Task: estimate the r2SCAN meta-GGA result for niobium diphosphide in #12.
Answer: imaginary part of the interband dielectric function at 0.5 eV 16, imaginary part of the interband dielectric function at 0.75 eV 15, imaginary part of the interband dielectric function at 1 eV 14, imaginary part of the interband dielectric function at 1.25 eV 13, imaginary part of the interband dielectric function at 1.5 eV 13 and imaginary part of the interband dielectric function at 2 eV 17